With r²SCAN, we obtain for Cu₂ZnSiS₂Se₂ in Fmm2 a hole effective mass m_h* harmonically averaged over directions of 0.464 m_e.

Calculations on Ca₂S₃O₃ in C2 with BEEF-vdW yield a hole effective mass m_h* harmonically averaged over directions of 0.823 m_e and a frequency of the highest optical mode at Γ in the computed cell of 741.6 cm^-1.

With r²SCAN, we obtain for NaAgGa₂S₄ in I4̄2m (remark: doubtful) a hole effective mass m_h* harmonically averaged over directions of 1.093 m_e.

Calculations on Nb₂WO₈ in Cm with r²SCAN (remark: doubtful: two programs disagree under PBEsol) yield a hole effective mass m_h* harmonically averaged over directions of 2.043 m_e.

Calculations on Sr2GeTe2F2 in P-4m2 with SCAN+rVV10 yield a hole effective mass m_h* harmonically averaged over directions of 0.629 m_e.

Calculations on BaPH in R3m with r²SCAN yield a hole effective mass m_h* harmonically averaged over directions of 0.385 m_e.

With SCAN, we obtain for GaAl₂P₂Sb in I4̄m2 a hole effective mass m_h* harmonically averaged over directions of 0.243 m_e.

Calculations on CrAlH₆ in R3̄ with PBEsol (remark: doubtful) yield a hole effective mass m_h* harmonically averaged over directions of 2.305 m_e.